DFT results

diamond cubic Si (space group Fd-3m), Ga on Si's site next to Pt on Si's site, charge 0, spin 1/2, about Cs symmetry, nucleus: Si with 4 Si at 2.35 to 2.36 Å, 5.99 Å from the atom with the most spin, mean of 2 alike
functional: HSE06
remark: the isotropic part lacks core polarization
isotropic part of the ²⁹Si hyperfine tensor: -13.2 MHz
axial component b of the ²⁹Si hyperfine tensor (A∥ = a + 2b): -2.42 MHz

Σ99 (771)[1-10] symmetric tilt grain boundary in rock-salt MgO
functional: HSE06
remark: from thin grains and few k-points, so it can be tenths of an eV off; a lower structure may exist; may depend on the cell's size
theoretical band-gap energy: 5.53 eV
highest occupied level minus bulk valence band maximum: 0.51 eV
lowest empty level relative to the bulk CBM: -0.50 eV

reaction H2* → 2 H* on Al-terminated RuAl(100) precovered with 7.4 CH3 per nm², 1.07 nm² cell
functional: rev-vdW-DF2
remark: this method missed its lab check on clean surfaces' barriers
reverse Ea relative to isolated adsorbed products: 1.68 eV
saddle-point energy with respect to the gaseous reactant: 0.92 eV
ETS(covered) − ETS(clean), both relative to the gas phase: 0.11 eV

RuF5 adsorbed on Ru/Si-terminated CsCl-type RuSi(110) precovered with 10.3 H per nm², 0.97 nm² cell
functional: rev-vdW-DF2
remark: the layer rearranges into a higher form than its reference, and a lower one may exist; it may split as it lands
net Bader charge of the adsorbate: -2.67 e
work function change upon adsorption, ΔΦ: 0.95 eV
top harmonic vibrational frequency of the adsorbed species: 586 cm-1

conversion of surface-bound H2O to surface-bound OH and one H adatom on Ir(111) with acac preadsorbed at an areal density of 3.1 nm⁻², 1.61 nm² cell, acac: acetylacetonate
functional: rev-vdW-DF2
remark: this method missed its lab check on clean surfaces' barriers; the layer has a lower arrangement that the search missed; the barrier may be too high, as the path starts above the reactants' lowest state; counts from the reactant's rearranged layer; the top may be too high, as its layer is in a higher form than the reactant's; the search may have missed a lower arrangement of the layer; the clean surface's cell may differ in width
ETS(covered) − ETS(clean), both relative to the gas phase: -0.22 eV

bixbyite indium sesquioxide, C-on-O substitution, net spin 1 μB at charge +5 and 0 μB at charge +4, in a metastable form at charge +4
functional: r²SCAN
remark: it has rearranged away from the named sites; one charge is never the lowest (negative U); the same atoms are lower as another defect; an unsure charge correction; the host also self-traps holes; such barriers missed their lab check, and real ones can be far lower
classical activation energy for hole capture at charge +4, from the CC diagram: 0.00 eV

w-aluminium nitride, Re-on-Al substitution, net spin 1 μB at charge +1 and 0 μB at charge 0
functional: HSE06
remark: such barriers missed their lab check, and real ones can be far lower
Eb,n (classical, CC diagram, q = +1 before capture): 1.29 eV
Marcus barrier for electron capture in charge state +1: 0.97 eV
Marcus barrier height for hole trapping at the defect with charge 0: 2.18 eV

bulk ZnSe (F-43m) in which P substitutes for 6.25% of the Se (N_P = 1.4×10²¹ cm⁻³), periodic array of neutral dopants, at the undoped r2SCAN lattice, no spin-orbit coupling
functional: TASK on r2SCAN geometries
remark: the same calculation in HSE06 missed its lab check
theoretical hole-induced band gap change in the pristine host (jellium model, equal carrier density): 0.046 eV
shift of the absorption edge to higher energy in the dopant-free host with the same number of holes in jellium: 0.470 eV
hole optical effective mass (undoped host, same hole concentration, jellium background): 0.723 mₑ
unscreened plasma energy Ep of the host crystal with the same hole density compensated by jellium instead of dopant ions: 1.62 eV

monoclinic hafnium dioxide (space group P2_1/c, no. 14), defect pair of a W-on-Hf substitution and a vacant O site, charge +1, spin 1/2, on the O site with 4 Hf at a mean 2.20 Å, about C1 symmetry, nucleus: Hf with 6 O at 2.04 to 2.20 Å, 3.4 Å from the atom with the most spin
functional: r2SCAN on HSE06 geometries
spin density integrated over the atom's Voronoi cell: -0.022 electrons

MgAl2O4 (amorphous), one H2O molecule
functional: transition-state theory on rev-vdW-DF2 on r2SCAN+rVV10 geometries
remark: not checked against measurements; a learned potential made the glass; for the intact gas, which may also react with the glass; may be too low, as a cell with no path isn't counted; uncertain by an order of magnitude or more; a real film may be far more permeable; in some cells the gas reacts beyond the saddle
common logarithm of the infinite-dilution permeability in mol m⁻¹ s⁻¹ Pa⁻¹ at T = 25 °C (median of 2 supercells): -60.7
common logarithm of the infinite-dilution permeability in mol m⁻¹ s⁻¹ Pa⁻¹ at T = 200 °C (median of 2 supercells): -44.4
common logarithm of the infinite-dilution permeability in mol m⁻¹ s⁻¹ Pa⁻¹ at T = 400 °C (median of 2 supercells): -36.1

monoclinic ZrO2 (space group P21/c), S on O's site, charge +1, spin 1/2, on the O site with 3 Zr at a mean 2.09 Å, about C1 symmetry
functional: DD-PBE0 on HSE06 geometries
remark: this charge is never the stable one
N↑ − N↓ summed over all O atoms: 0.43 electrons
N↑ − N↓ summed over all S atoms: 0.54 electrons
N↑ − N↓ summed over all Zr atoms: 0.03 electrons

antipolar orthorhombic (Pbca) HfO2 with Y on 12.5% of the cation sites and compensating vacancies on 3.12% of the O sites, with the dopants clustered on neighbouring sites, stress-free, Hf28Y4O62 cell
functional: r²SCAN
minimum pseudocubic lattice parameter: 5.053 Å
bpc (apc ≤ bpc ≤ cpc): 5.127 Å
max(apc, bpc, cpc): 5.243 Å